Simulation summary

transition-state theory on r²SCAN+rVV10 (no better than guessing on published processes) gives the initial uptake of MoCl5 after the inhibitor 1,3-diisopropylimidazol-2-ylidene (100 Pa; a full layer wherever it stays) on bare W(110) versus amorphous Si3N4 with 4.3 NH2 and 4.3 NH per nm² (precursor at 10 Pa) (remark: this method missed its lab check on sticking probabilities; first steps on ideal surfaces, not a film's selectivity; one patch of a glass that a learned potential made; the slab has a lower form; this approach missed its lab check on selectivity; uptake on Si3N4 may be too high; uptake on W(110) may be too high) a log10 of the uptake rate ratio of W(110) to Si3N4 at 250 °C of 0.0, a log10 of the uptake rate ratio of W(110) to Si3N4 at 400 °C of 0.1 and a log10 of the uptake rate ratio of W(110) to Si3N4 at 550 °C of 0.5.